crystal & space group & case & method & remark & result & measured \\
\hline
orthorhombic CSi & Imm2 & -1.6% (100) biaxial strain & DFT-PBEsol & - & lowest q = 0 optical phonon frequency ν$_{opt}$ (minus sign if imaginary) 232.1 cm^-1; lattice thermal conductivity (κ$_{xx}$ + κ$_{yy}$ + κ$_{zz}$)/3 at 300 K 224.4 W/mK; mean phonon thermal conductivity κ$_{ph}$ at 300 K, excluding phonon-isotope scattering 243.0 W/mK & unstrained CSi (α, P63mc): thermal conductivity 490 W/(m K) (300 K) \\
trigonal Cd$_3$MgS$_3$Se & P3m1 & at a pressure of 4 GPa & PET-MAD-S 1.6 (machine-learned potential) & without LO-TO splitting & highest phonon wavenumber at q = 0 (without LO–TO splitting) 349 cm^-1 & - \\